YTiNbIr2 (space group I-4m2); DFT (LDA) (remark: doubtful: it includes the strain energy of another functional's geometry); formation energy: -0.67 eV per atom